Simulation summary

Within r²SCAN, a Zn atom (bonded to 4 O at 1.87 to 2.07 Å) in amorphous gallium zinc oxide with an atomic Ga:Zn ratio of 1:5 (pristine, quenched model 6) (remark: such values missed their lab check; a learned potential made the glass; the sign means little, as η is near 1) is found to have a ⁶⁷Zn C_Q of -22.5 MHz and an asymmetry ηQ of the quadrupole coupling tensor of 0.96. Within r²SCAN, a Zn atom (bonded to 5 O at 1.98 to 2.25 Å) in amorphous gallium zinc oxide with an atomic Ga:Zn ratio of 1:2 (pristine, quenched model 6) (remark: such values missed their lab check; a learned potential made the glass) is found to have a ⁶⁷Zn C_Q of 11.1 MHz and an asymmetry ηQ of the quadrupole coupling tensor of 0.36. Within r²SCAN, a Zn atom (bonded to 4 O; to 5 O without the defect; 2.35 Å from the defect) at an O vacancy (charge 0; the missing O was bonded to 2 Ga and 2 Zn; nearest metals Ga at 1.2 Å, Ga at 1.6 Å, Zn at 2.4 Å, Zn at 2.4 Å and Zn at 3.4 Å) in amorphous gallium zinc oxide with an atomic Ga:Zn ratio of 1:1 (remark: such values missed their lab check; a learned potential made the glass) is found to have a ⁶⁷Zn C_Q of 16.1 MHz and an asymmetry ηQ of the quadrupole coupling tensor of 0.18. Within LAK on r2SCAN geometries, a Zn atom (bonded to 4 O; 3.79 Å from the defect) at an O vacancy holding two H (charge +2; as one H on metal and a hydroxyl; the missing O was bonded to 1 Ga and 3 Zn; nearest metals Ga at 1.6 Å, Zn at 2.1 Å, Zn at 2.1 Å, Zn at 2.6 Å and In at 3.4 Å) in amorphous In-Ga-Zn-O (In:Ga:Zn = 1:3:6) (remark: such values missed their lab check; a learned potential made the glass) is found to have a ⁶⁷Zn C_Q of 14.2 MHz. Within HSE06 on r2SCAN geometries, a Zn atom (bonded to 4 O; 3.50 Å from the defect) at an O vacancy (charge +2; the missing O was bonded to 2 In and 2 Zn; nearest metals Zn at 2.3 Å, Zn at 2.4 Å, In at 2.4 Å, In at 2.7 Å and Zn at 2.9 Å) in amorphous In-Zn oxide (In:Zn = 1:5) (remark: such values missed their lab check; a learned potential made the glass) is found to have a ⁶⁷Zn C_Q of 21.8 MHz.